r2SCAN meta-GGA run on Ti2Ta2C3 in C2/m finished: elastic constant (C11) = 435 GPa, elastic constant (C12) = 145 GPa, elastic constant (C13) = 136 GPa, elastic constant (C22) = 482 GPa, elastic constant (C23) = 115 GPa, elastic constant (C33) = 400 GPa
r2SCAN meta-GGA run on La4YMg5 in P4/mmm finished: mean Bader basin volume (La) = 32.8 Å³, mean Bader basin volume (Y) = 24.8 Å³, mean Bader basin volume (Mg) = 30.2 Å³
r2SCAN meta-GGA run on Fe3AuO in Cmcm finished: resistivity times mean free path along worst axis = 24.7 ×10⁻¹⁶ Ω m², spin polarisation of current = 62 %
r²SCAN with spin–orbit coupling run on Fe5Ge3 in C2/c finished: magnetic anisotropy constant = 0.21 MJ/m³, magnetic anisotropy energy = 0.027 meV per magnetic atom, magnetic anisotropy field = 0.38 T, magnetic hardness parameter = 0.37, bound on the energy product = 298 kJ/m³, spin magnetisation = 1.37 T [expt.: Fe5Ge3 (B8_2, P63/mmc): saturation moment per atom 1 μB (0 K); Fe5Ge3 (hexagonal, P63/mmc): magnetic anisotropy constant -0.5 MJ/m³ (298 K, K1)]
r2SCAN meta-GGA run on La2RhIn in Pnma finished: absorption of a small sphere in water (400 to 700 nm) = 17 μm²/μm³, absorption of a small sphere in water (700 to 1350 nm) = 7.1 μm²/μm³
r²SCAN+U+rVV10 run on KNiRhBr6 in P312 finished: hole mass (in the ab plane) = 12 m_e, hole mass (along c) = 4.3 m_e
r²SCAN+rVV10 run on Ca2LaScSe4 in P2/m finished: interband ε2 (0.5 eV) = 2.7, interband ε2 (0.75 eV) = 3.0, interband ε2 (1 eV) = 6.4, interband ε2 (1.25 eV) = 3.5, interband ε2 (1.5 eV) = 2.2, interband ε2 (2 eV) = 1.9
r2SCAN meta-GGA run on TiNb2AlB8 in P6/mmm finished: mean Bader charge (Ti) = 1.52 e, mean Bader charge (Nb) = 1.37 e, mean Bader charge (Al) = 2.35 e, mean Bader charge (B) = -0.83 e